Computed values

Formula	Symmetry	System	Theory	Remark	Result	lab value
W2NbAl	P42/mmc	-	PET-OMAD-S (machine-learned potential)	without LO-TO splitting	highest optical phonon frequency at Γ 332 1/cm	-
V2CIn	P63/mmc	-	PBEsol	without LO-TO splitting	highest optical phonon frequency at Γ 701 1/cm	-
TaScO₄	C2/c, #15	lattice parameters set to LuTaO₄ values	PBEsol	-	average nearest-neighbour interatomic distance 1.965 angstrom; average nearest-neighbor distance at the 8-coordinate Sc site 2.307 angstrom	-
SnNbTiC	P-3m1, #164	-	HSE06	-	calculated energy gap 0.00 eV	-
AuPt₃Ca₂	R-3m, #166	-	HSE06	-	calculated energy gap 0.00 eV	-
Ti4SnGeAs2Te4	I-42m	at 3 GPa	LDA	-	density of states N(E) averaged over approximately E_F ± 0.4 eV 0.492 states/eV per atom	-
CdZn4S3Se2	R3m	-	PET-OMAD-S (machine-learned potential)	-	C44 22.64 GPa; ν_VRH 0.321; polycrystalline longitudinal elastic wave velocity v_l 4.582 km s⁻¹; polycrystalline transverse sound velocity 2.355 km s⁻¹; elastic-constant Debye temperature T_D 282.5 K	-
Co3N	P6322	-	r²SCAN	-	ρ 8.324 g/cm^3; average nearest-neighbour interatomic distance 1.868 angstrom; a-axis length 4.534 angstrom; lattice parameter c 4.277 angstrom; average nearest-neighbor distance at the 2-coordinate Co site 1.868 angstrom	Co3N (hexagonal close-packed): density 7.92 g/cm³